First-principles data

r²SCAN predicts that BaTiS4 in C2/c (+1% biaxial strain in the (100) plane) has a volume of 28.3 Å³/atom.
GGA-PBEsol predicts that LaPt4CuGa2 in C2/m (remark: doubtful: it relaxed to a cell whose proportions differ from the given one's by over 8%) has a volume of 17.1 Å³/atom.
GGA-PBEsol gives Cu2HgSnS4 in Aem2 a volume of 21.1 Å³/atom.
r²SCAN predicts that PdZn7 in Fm-3m has a volume of 14.0 Å³/atom.
r²SCAN+D3(BJ) gives Hg2MgTe3 in I4/mmm a volume of 27.3 Å³/atom.
PET-OMAD-S+D3(BJ) (machine-learned potential) predicts that YOBr in R-3m has a volume of 19.6 Å³/atom.
SG4 gives MgGe2O5 in Cmcm a volume of 10.7 Å³/atom.
GGA-PBEsol predicts that TiVGe4 in F222 (biaxially strained by +2.4% in the (001) plane) has a volume of 15.4 Å³/atom.